DFT results

r²SCAN+rVV10 predicts that the La-Cu-Bi compound LaCu2Bi2 [Cmcm] (nonmagnetic calculation) has a formation energy of -0.45 eV atom⁻¹.
revTPSS gives Rh17S15 [Pm-3m] a formation energy of -0.36 eV atom⁻¹.